r²SCAN+rVV10 predicts that monoclinic SnAsSe$_4$ (C2/m) has an interband part of Im ε(ω) at a photon energy of 3 eV of 11 and an interband part of Im ε(ω) at a photon energy of 5 eV of 9.7.
DFT (r2SCAN) gives rhombohedral Cr$_2$W$_3$V$_2$ (R$\bar{3}$m) a net magnetization of 0.001 T and a spin polarization ratio at the Fermi level of -8 %.